| crystal | symmetry | system | method | mean atomic volume [Å³ per atom] |
|---|---|---|---|---|
| Au-Ag-Zn compound Au$_2$AgZn | P4/mmm | - | LDA | 15.7 |
| Cu$_2$CdIn$_2$Se$_3$S$_2$ | Cm | - | HSE06 | 24.3 |
| Cu3BiS2Te2 | Cmm2 | - | PET-OMat-S (machine-learned potential) | 23.8 |
| ordered RhSn$_{1.5}$Si$_{0.5}$ | Fmm2 | - | GGA-PBEsol | 18.0 |
| Ge$_3$Si$_2$C | P3m1 | +1% (10$\bar{1}$0) biaxial strain | GFN1-xTB (tight binding) | 20.1 |
| ordered TaSi$_{0.5}$Ge$_{0.5}$ | P2/m | - | N12 | 15.9 |
| MgSn$_2$S$_3$ (magnesium tin sulfide) | I4/mmm | - | HSE06 | 23.4 |
| TiV$_2$C$_2$N | C2 | - | HSE06 | 8.9 |
| Na2Li2CaP2 | R-3m | - | PET-OMAD-S (machine-learned potential) | 19.2 |
| silver tetracyanoborate | P$\bar{4}$3m | - | PET-OMAD-S (machine-learned potential) | 18.4 |
| W-Fe compound W$_3$Fe | R$\bar{3}$m | - | HSE06 | 15.1 |
| La-Ag-Zn compound LaAgZn$_2$ | Fm$\bar{3}$m | - | GGA-PBEsol | 19.9 |